First-principles data

Ge impurity in the Σ5 (001) twist GB of fcc Rh, Γ = 1/0.72 atoms/nm²
functional: r²SCAN
remark: this method missed its lab check
segregation energy from a substitutional site in bulk Rh (negative if bound) (most stable site): -0.56 eV

4-atom Cu cluster on the bare IrO2(110) surface, most stable structure located, not reacted with the substrate
functional: GGA-PBEsol
remark: the same calculation in r2SCAN+rVV10 missed its lab check; the thin slab distorts
energy per atom relative to the bulk metal: 0.39 eV
binding energy per atom against free atoms (positive if bound): 3.68 eV
energy to split into adsorbed clusters of 2 and 2 atoms: 0.46 eV

GeS2 in non-crystalline form, reaction S-S + HBr → S-Br + H-S of one molecule with one S-S bond, at one 2.06 Å bond picked as typical, with the attacked S bonded to 1 S and 1 Ge, and the leaving S to 1 S and 1 Ge at an angle of 102° to the bond, in the product
functional: r²SCAN+rVV10
remark: a learned potential made the glass
distance from the attacked S to the leaving S: 2.68 Å
distance from the attacked S to the molecule's Br: 2.28 Å
distance from the molecule's Br to the transferred H: 5.38 Å
distance from the leaving S to the transferred H: 1.35 Å

amorphous SiO2 with 4.1 F/nm², ligand transfer F* + SiCl3(CH3) → Cl* + SiFCl2(CH3), which hands Cl to a top Si atom (originally bonded to 3 O and 1 F), 1.45 nm² slab cell
functional: RPBE//r²SCAN+rVV10
remark: r2SCAN+rVV10 missed its lab check on barriers; one patch of a glass that a learned potential made; the surface is metastable, as it has a lower form
activation barrier (from the adsorbed state): 2.01 eV
transition-state energy (relative to the separated reactants): 2.35 eV
reverse barrier (from the adsorbed products): 0.71 eV
overall barrier (largest rise from any state to a later one, desorption included): 2.35 eV

am-Ga2O3, Ga atom (bonded to 4 O at 1.84 to 1.91 Å), non-defective cell, melt-quench realization 7
functional: HSE06 on r²SCAN geometries
remark: such values missed their lab check; a learned potential made the glass
quadrupole coupling C_Q of ⁷¹Ga: 19.1 MHz

Ti2N (P42/mnm), Nb on Ti's site, rich limits set by the pure elements or spontaneous vacancies, ignoring other compounds
functional: optB86b-vdW on r²SCAN geometries
remark: not checked against measurements
solution energy (Ti-rich, Nb from bulk Nb): 0.68 eV
solution energy (N-rich, Nb from bulk Nb): -1.49 eV

lithium in place of an molybdenum atom in amorphous Mo2C, mean value over the sites sampled
functional: r²SCAN
remark: a learned potential made the glass
Bader charge of Li: 0.83 e
Bader volume of Li: 2.8 Å³
magnetic moment of Li: 0 μB
distance from Li to its nearest atom: 2.14 Å

amorphous In-Ga-Zn oxide (In:Ga:Zn = 5:1:6), Zn atom (with a share of the trapped electrons; neighbours O at 1.97, 1.98 and 2.06 Å; nearest metal In at 2.60 Å; 1.74 Å from the defect) at an O vacancy (charge 0; the missing O was bonded to 1 In and 2 Zn; nearest metals In at 1.3 Å, Zn at 1.7 Å, Zn at 2.7 Å, Zn at 2.8 Å and Zn at 3.2 Å)
functional: r²SCAN
remark: such values missed their lab check; a learned potential made the glass; includes a lasting rearrangement of the glass
quadrupole coupling C_Q of ⁶⁷Zn: 6.2 MHz
field-gradient asymmetry η: 0.44